Calculated properties

CCSD(T)//ωB97X-D3(BJ) gives the SiH3⁺ + Bi(SiH3)2 + 2e⁻ fragmentation channel of gas-phase Bi(SiH3)3 under electron impact (remark: not checked against measurements) a 0 K thermochemical threshold energy of 10.30 eV.
PBE0-D3(BJ)//ωB97X-D3(BJ) gives the gas-phase dissociative ionization e⁻ + TiCl3(NEtMe) → TiCl2(NEtMe) + Cl⁺ + 2 e⁻ (remark: not checked against measurements) a 0 K thermochemical threshold energy of 17.08 eV.
ωB97M-V//ωB97X-D3(BJ) gives the polar dissociation of an isolated TeHCl molecule to TeCl⁺ and H⁻ by electron impact (remark: not checked against measurements) a 0 K thermochemical threshold energy of 10.67 eV.
PBE0-D3(BJ)//ωB97X-D3(BJ) gives the gas-phase ion-pair formation e⁻ + Zr(OEt)2 → Zr(OEt)⁺ + OEt⁻ + e⁻ (remark: not checked against measurements; a ground state's spin is unsure) a 0 K thermochemical threshold energy of 9.09 eV.
CCSD(T)//ωB97X-D3(BJ) gives the WF2 + S⁺ + 2e⁻ channel in the electron ionization of gas-phase WSF2 (remark: not checked against measurements; a ground state's spin is unsure) a 0 K thermochemical threshold energy of 15.60 eV.
PBE0-D3(BJ)//ωB97X-D3(BJ) gives the gas-phase dissociative ionization e⁻ + Se(SMe)2 → Se(SMe) + SMe⁺ + 2 e⁻ (remark: not checked against measurements) a 0 K thermochemical threshold energy of 11.22 eV.
B2GP-PLYP-D3(BJ)//ωB97X-D3(BJ) predicts that the gas-phase dissociative ionization e⁻ + i-C3F7I → CF3CICF3 + F⁺ + 2 e⁻ (parent molecule: heptafluoro-2-iodopropane) (remark: this method's mean absolute error is over its lab check's limit) has a 0 K thermochemical threshold energy of 21.69 eV.
r2SCAN-D4//ωB97X-D3(BJ) gives e + ZnFCl → Cl + ZnF+ + 2e (dissociative ionization, gas phase) (remark: not checked against measurements) a 0 K thermochemical threshold energy of 14.01 eV.
B2GP-PLYP-D3(BJ)//ωB97X-D3(BJ) gives the gas-phase dissociative electron attachment e⁻ + SnCl2(NMe2) → SnCl2⁻ + NMe2 (remark: not checked against measurements) a 0 K thermochemical threshold energy of -0.50 eV.
r2SCAN-D4//ωB97X-D3(BJ) gives the polar dissociation of an isolated ZnCl2(CO) molecule to ZnCl(CO)⁺ and Cl⁻ by electron impact (remark: not checked against measurements) a 0 K thermochemical threshold energy of 8.05 eV.
B2GP-PLYP-D3(BJ)//ωB97X-D3(BJ) gives the gas-phase ion-pair formation e⁻ + Cu(OiPr) → Cu⁻ + OiPr⁺ (rearranged) + e⁻ (remark: not checked against measurements) a 0 K thermochemical threshold energy of 7.22 eV.
PBE0-D3(BJ)//ωB97X-D3(BJ) predicts that the gas-phase dissociative electron attachment e⁻ + Mg(OEt)2 → Mg(OEt) + OEt⁻ (remark: not checked against measurements) has a 0 K thermochemical threshold energy of 2.25 eV.
ωB97M-V//ωB97X-D3(BJ) predicts that the gas-phase electron-impact dissociative ionization ZnO + e⁻ → Zn⁺ + O + 2e⁻ (remark: not checked against measurements; spin-contaminated; the neutral has a lower form) has a 0 K thermochemical threshold energy of 10.54 eV.
ωB97M-V//ωB97X-D3(BJ) predicts that the dissociative attachment process e + NiHF → F⁻ + NiH in the gas phase (remark: not checked against measurements) has a 0 K thermochemical threshold energy of 0.94 eV.
ωB97M-V//ωB97X-D3(BJ) gives the gas-phase ion-pair formation e⁻ + PEt3 → PEt2⁻ + C2H5⁺ + e⁻ (remark: not checked against measurements) a 0 K thermochemical threshold energy of 10.26 eV.
CCSD(T)//ωB97X-D3(BJ) predicts that the gas-phase ion-pair formation e⁻ + In(NH2) → In⁺ + NH2⁻ + e⁻ (remark: not checked against measurements) has a 0 K thermochemical threshold energy of 8.09 eV.